Computed values

| crystal | symmetry | method | result |
|---|---|---|---|
| Zn6Au2Y | P4/mmm | r2SCAN | interband ε2 at 0.5 eV 69; interband ε2 at 0.75 eV 37; interband ε2 at 1 eV 37; interband ε2 at 1.25 eV 20; interband ε2 at 1.5 eV 19; interband ε2 at 2 eV 25 |
| Sn5BiSe6 | C2/m | r²SCAN+rVV10 | interband ε2 at 0.5 eV 29; interband ε2 at 0.75 eV 24; interband ε2 at 1 eV 24; interband ε2 at 1.25 eV 23; interband ε2 at 1.5 eV 27; interband ε2 at 2 eV 43 |
| AlInNi2Co2Mn2 | P-4m2 | r2SCAN | interband ε2 at 3 eV 15; interband ε2 at 5 eV 7.1 |
| Ca2Ir2Si2B | C2/m | r2SCAN | interband ε2 at 3 eV 12; interband ε2 at 5 eV 8.1 |
| Ir4BaSi4 | I4/m | r2SCAN | interband ε2 at 0.5 eV 18; interband ε2 at 0.75 eV 28; interband ε2 at 1 eV 30; interband ε2 at 1.25 eV 18; interband ε2 at 1.5 eV 18; interband ε2 at 2 eV 17 |
| Zr2B | R3m | r2SCAN | interband ε2 at 0.5 eV 70; interband ε2 at 0.75 eV 51; interband ε2 at 1 eV 49; interband ε2 at 1.25 eV 34; interband ε2 at 1.5 eV 27; interband ε2 at 2 eV 19 |
| GaNi3Y2 | P6_3/mmc | r2SCAN | interband ε2 at 0.5 eV 43; interband ε2 at 0.75 eV 41; interband ε2 at 1 eV 38; interband ε2 at 1.25 eV 34; interband ε2 at 1.5 eV 28; interband ε2 at 2 eV 27 |
| Ta6W5Ir | Immm | r2SCAN | interband ε2 at 0.5 eV 85; interband ε2 at 0.75 eV 56; interband ε2 at 1 eV 38; interband ε2 at 1.25 eV 33; interband ε2 at 1.5 eV 30; interband ε2 at 2 eV 24 |
| Ru3PtAl4 | R-3m | r2SCAN | interband ε2 at 0.5 eV 48; interband ε2 at 0.75 eV 24; interband ε2 at 1 eV 10; interband ε2 at 1.25 eV 5.4; interband ε2 at 1.5 eV 4.7; interband ε2 at 2 eV 8.7 |
| GaNiBa | P2_1/c | r2SCAN | interband ε2 at 0.5 eV 53; interband ε2 at 0.75 eV 33; interband ε2 at 1 eV 25; interband ε2 at 1.25 eV 20; interband ε2 at 1.5 eV 17; interband ε2 at 2 eV 12 |
| Al4AgSr3 | Pmmn | r2SCAN | interband ε2 at 0.5 eV 23; interband ε2 at 0.75 eV 19; interband ε2 at 1 eV 26; interband ε2 at 1.25 eV 24; interband ε2 at 1.5 eV 22; interband ε2 at 2 eV 19 |
| BiAu2Y5 | I4/mcm | r2SCAN | interband ε2 at 3 eV 9.0; interband ε2 at 5 eV 7.2 |
| AlPt2Mg | Fm-3m | r2SCAN | interband ε2 at 3 eV 7.7; interband ε2 at 5 eV 4.5 |
| Al2Au2Ni3 | R-3m | r2SCAN | interband ε2 at 0.5 eV 60; interband ε2 at 0.75 eV 28; interband ε2 at 1 eV 29; interband ε2 at 1.25 eV 22; interband ε2 at 1.5 eV 19; interband ε2 at 2 eV 12 |
| SnPd6Te | P4/mmm | r2SCAN | interband ε2 at 0.5 eV 39; interband ε2 at 0.75 eV 38; interband ε2 at 1 eV 36; interband ε2 at 1.25 eV 35; interband ε2 at 1.5 eV 33; interband ε2 at 2 eV 28 |
| BiYLaTe | R3m | r²SCAN+rVV10 | interband ε2 at 0.5 eV 2.9; interband ε2 at 0.75 eV 1.0; interband ε2 at 1 eV 0.61; interband ε2 at 1.25 eV 0.87; interband ε2 at 1.5 eV 3.0; interband ε2 at 2 eV 5.5 |
| YPdTl | P-62m | r2SCAN | interband ε2 at 0.5 eV 30; interband ε2 at 0.75 eV 30; interband ε2 at 1 eV 37; interband ε2 at 1.25 eV 25; interband ε2 at 1.5 eV 23; interband ε2 at 2 eV 20 |
| Ag2Ba3Si2 | C2/m | r2SCAN | interband ε2 at 3 eV 8.1; interband ε2 at 5 eV 5.4 |
| Cu5La | F-43m | r2SCAN | interband ε2 at 0.5 eV 124; interband ε2 at 0.75 eV 44; interband ε2 at 1 eV 24; interband ε2 at 1.25 eV 15; interband ε2 at 1.5 eV 8.3; interband ε2 at 2 eV 22 |
| Nb2TiB2 | P4/mbm | r2SCAN | interband ε2 at 3 eV 15; interband ε2 at 5 eV 12 |
| Sc3Mg2Ni3 | P63/mcm | r2SCAN | interband ε2 at 0.5 eV 73; interband ε2 at 0.75 eV 63; interband ε2 at 1 eV 51; interband ε2 at 1.25 eV 27; interband ε2 at 1.5 eV 25; interband ε2 at 2 eV 16 |
| ZrCu4Al | P6/mmm | r2SCAN | interband ε2 at 3 eV 10; interband ε2 at 5 eV 8.1 |
| GaPd2Sc3 | P4/mmm | r2SCAN | interband ε2 at 0.5 eV 44; interband ε2 at 0.75 eV 44; interband ε2 at 1 eV 26; interband ε2 at 1.25 eV 17; interband ε2 at 1.5 eV 17; interband ε2 at 2 eV 11 |
| Sn2AlBa2 | Ibam | r2SCAN | interband ε2 at 0.5 eV 17; interband ε2 at 0.75 eV 7.0; interband ε2 at 1 eV 6.8; interband ε2 at 1.25 eV 7.0; interband ε2 at 1.5 eV 8.9; interband ε2 at 2 eV 12 |
| Ga3Ir4MgSr2 | P-4m2 | r2SCAN | interband ε2 at 3 eV 13; interband ε2 at 5 eV 4.6 |
| Pt3PdBa4 | Pmm2 | r2SCAN | interband ε2 at 0.5 eV 26; interband ε2 at 0.75 eV 17; interband ε2 at 1 eV 16; interband ε2 at 1.25 eV 18; interband ε2 at 1.5 eV 16; interband ε2 at 2 eV 12 |
| NiFeP | P4/nmm | r2SCAN | interband ε2 at 0.5 eV 30; interband ε2 at 0.75 eV 27; interband ε2 at 1 eV 32; interband ε2 at 1.25 eV 47; interband ε2 at 1.5 eV 40; interband ε2 at 2 eV 22 |
| Al2MnV3 | P4mm | r2SCAN | interband ε2 at 3 eV 22; interband ε2 at 5 eV 8.3 |
| Sn4AuBa | Cmcm | r2SCAN | interband ε2 at 0.5 eV 63; interband ε2 at 0.75 eV 48; interband ε2 at 1 eV 41; interband ε2 at 1.25 eV 33; interband ε2 at 1.5 eV 31; interband ε2 at 2 eV 26 |
| CoMn2Cr | P4/mmm | r2SCAN | interband ε2 at 3 eV 21; interband ε2 at 5 eV 8.7 |
| Ir9HfSc2 | P4/mmm | r2SCAN | interband ε2 at 0.5 eV 55; interband ε2 at 0.75 eV 47; interband ε2 at 1 eV 62; interband ε2 at 1.25 eV 53; interband ε2 at 1.5 eV 27; interband ε2 at 2 eV 27 |
| Ga2AgCuCa | I-4m2 | r2SCAN | interband ε2 at 3 eV 5.5; interband ε2 at 5 eV 6.4 |